PET-OMAD-S (machine-learned potential) run on NbPdSi [Pnma], +2% biaxial strain in the (001) plane, other dimensions held finished: strain energy per atom = 14.79 meV per atom, average in-plane normal stress (+ tensile, − compressive) = 7.664 GPa
vdW-DF-cx run on tetragonal CdS2Zn [P-4m2], (110)-plane biaxial strain: -1.6% finished: strain energy per atom = 2.277 meV per atom, average in-plane normal stress (+ tensile, − compressive) = -1.023 GPa
GGA-PBEsol run on tetragonal MoPd8 [I4/mmm], (001)-plane biaxial strain: -0.75% finished: strain energy per atom = 1.144 meV per atom, average in-plane normal stress (+ tensile, − compressive) = -1.770 GPa
r2SCAN+D3(BJ) run on triclinic C14H14N4O6 [P-1], uniaxial ε_[010] = +2.4%, ε_⊥ = 0 finished: strain energy per atom = 0.989 meV per atom, uniaxial tensile stress (negative in compression) = 1.479 GPa